According to r2SCAN+rVV10, AsBi$_{2}$In$_{8}$P$_{3}$ [Pm] has a density of states within about 0.4 eV of the Fermi energy of 0.334 states/eV per atom.
At the revTPSS level, HfSe$_{8}$Ti$_{3}$ [C2/m] shows a density of states within about 0.4 eV of the Fermi energy of 0.257 states/eV per atom.